Simulation summary

| compound | system | functional | remark | excess energy over the rutile-type (P42/mnm) bulk crystal [meV per cation] | energy of the bulk counterpart above bulk rutile (P42/mnm) [meV per cation] |
|---|---|---|---|---|---|
| a free-standing (001) film of 10 cation layers cut from α-PbO2-type (Pbcn) TiO2 | indexed on a 4.5 × 5.5 × 4.9 Å cell, bare | one-shot HSE06 on r2SCAN+rVV10 orbitals and geometries | not checked against measurements; these methods wrongly put other TiO2 phases below rutile | 173.0 | -8.7 |